First-principles data

Q: What does LDA give for the Pt_Cu defect in HgCuAgGeS₄ [I4̄, no. 82] (1 in 4) (remark: doubtful)?
A: The net spin moment of the cell is 0.005 μB and the largest spin moment on one atom is 0.002 μB.

Task: estimate the optB86b-vdW result for Cl substituting for Te in tetradymite-type Sb2SeTe2 [R-3m] (1 in 14) (remark: doubtful: it includes the strain energy of another functional's geometry).
Answer: substitution energy -0.53 eV

Q: What does r2SCAN give for NaSrPb3B3N6 [R-3m]?
A: The electron effective mass is 0.38 electron masses.

Q: What does PET-MAD-S 1.6 (machine-learned potential) give for GaAu₂LaSi [P4/nmm, no. 129]?
A: The shear modulus (Hill average) is 43.30 GPa, the Young's modulus (Hill average) is 113.8 GPa, the elastic constant C11 is 154.5 GPa, the elastic constant C12 is 59.46 GPa, the elastic constant C13 is 87.49 GPa and the elastic constant C33 is 145.7 GPa.

Q: What does LAK give for PtPdNi2SiGe3 [Pm] (remark: doubtful: it includes the strain energy of another functional's geometry)?
A: The formation energy is -0.27 eV per atom.

Task: estimate the r2SCAN result for L21 InPd₂Gd (remark: doubtful: it includes the strain energy of another functional's geometry).
Answer: formation energy -0.80 eV per atom

Task: estimate the vdW-DF-cx result for the (101) surface of KRh2P2 [I4/mmm] (11.1 Å film).
Answer: density of states within about 0.2 eV of the Fermi level 0.493 states/eV per atom

Task: estimate the LDA result for the Pb_Sn defect (site 2 of 2) in ordered Sn₀.₅Ge₀.₅O₂ [Pmmm, no. 47] (1 in 6) (remark: doubtful: it includes the strain energy of another functional's geometry).
Answer: substitution energy 2.79 eV

Q: What does WC give for Pt2Au2Mg3Ag [R-3m]?
A: The calculated band gap is 0.00 eV.

Task: estimate the r2SCAN result for Ga substituting for In in BaCu2InS4 [I-42m] (1 in 4).
Answer: lattice constant a 6.504 Å, mean distance from the doped site to its 4 nearest neighbours 2.297 Å and change in volume per atom -1.303 %

Q: What does TM give for Al₆RhNi₂Co₂Ru [Pmm2, no. 25]?
A: The magnetic moment is 0.09 μB per atom.

Task: estimate the mBEEF result for the (010) surface of SnTaNbO6 [Cm] (5.8 Å film).
Answer: calculated smallest direct gap 3.173 eV

Q: What does PBEsol give for CoNi3Mn4 [Im-3m]?
A: The volume is 11.7 Å³ per atom.

Q: What does r2SCAN+rVV10 give for As substituting for P in CoPSe [Pca21] (1 in 8)?
A: The substitution energy is 0.36 eV.

Task: estimate the LDA result for GaAlZnSiAs₄ [I4̄, no. 82].
Answer: formation energy -0.29 eV per atom

Task: estimate the GAM result for the ordered GaAs₀.₄Sb₀.₆(100) surface [I4̄m2, no. 119] (8.4 Å film).
Answer: ionization energy 4.48 eV

Q: What does r2SCAN+rVV10 give for MoTiSeTe₃ [C2/m, no. 12]?
A: The density of states within about 0.4 eV of the Fermi level is 0.589 states/eV per atom.

Task: estimate the r2SCAN result for aluminate sodalite Al₆Sr₄O₁₂S.
Answer: lattice constant a 9.273 Å
As measured, it has a = 9.257 Å.

Q: What does r2SCAN+SOC give for Sb substituting for V (12-fold site) in V3B2 [P4/mbm] (1 in 18)?
A: The density of states within about 0.4 eV of the Fermi level is 0.360 states/eV per atom.

Task: estimate the rVV10 result for BiPS [P1, no. 1] (remark: doubtful: it relaxed to a cell whose proportions differ from the given one's by over 8%).
Answer: volume 26.3 Å³ per atom

Task: estimate the PBEsol result for Co₃MoNb₃ [P6mm, no. 183] (remark: doubtful).
Answer: energy of mixing from Mo4Co3 and Nb4Co3 in the P6/mmm structure -38.15 meV/atom

Q: What does r2SCAN give for ordered In₀.₇₅Ga₀.₂₅Se [Pmm2, no. 25]?
A: The calculated widest gap near the Fermi level is 0.948 eV and the calculated gap between filled and empty levels is 0.948 eV.

Task: estimate the HSE06+D3(BJ) result for BiAsSe₂S [C2/m, no. 12].
Answer: calculated band gap 0.56 eV

Q: What does r2SCAN give for the GaAg₂Sr₂(100) surface [C2/c, no. 15] (20.0 Å film)?
A: The mean distance to the nearest neighbour is 2.938 Å, the distance between the film's outermost nuclei is 18.37 Å and the shortest distance between two atoms is 2.678 Å.

Task: estimate the PBEsol+D3 result for the alpha-gallium oxide(0001) surface [R3̄c, no. 167] (9.0 Å film).
Answer: ionization energy 6.75 eV

Task: estimate the PBEsol result for the Ni₂Co₃Fe(112̄0) surface [P3m1, no. 156] (3.7 Å film).
Answer: work function 4.48 eV

Task: estimate the r2SCAN result for the TiVLiSe₄(010) surface [Cm, no. 8] (8.7 Å film) (remark: doubtful).
Answer: magnetic moment 0.17 μB per atom

Task: estimate the DD-r2SCANH result for the Ru_W defect in 2H-tungsten diselenide (1 in 8).
Answer: net spin moment of the cell 2 μB and largest spin moment on one atom 0.804 μB

Q: What does BEEF-vdW give for the ZnSb₂(001) surface [P2₁/c, no. 14] (12.9 Å film)?
A: The ionization energy is 4.99 eV.

Q: What does PBEsol give for the Ni_Rh defect in ZnCo₂RhSc₄ [R3̄m, no. 166] (1 in 4)?
A: The density of states within about 0.4 eV of the Fermi level is 0.607 states/eV per atom, the spin polarisation near the Fermi level is 0.87 %, the net spin moment of the cell is 0.501 μB and the largest spin moment on one atom is 0.130 μB.

Task: estimate the LDA result for the neutral Nᵢ defect in zinc-blende gallium nitride (32-atom cell).
Answer: net spin moment of the cell 1.008 μB and largest spin moment on one atom 0.154 μB

Task: estimate the revPBE0 result for stannite HgCu₂GeS₄.
Answer: calculated widest gap near the Fermi level 1.789 eV and calculated gap between filled and empty levels 1.789 eV
When HgCu2GeS4 (high-temperature orthorhombic, Pmn21) is measured, the band gap is 1.6 eV.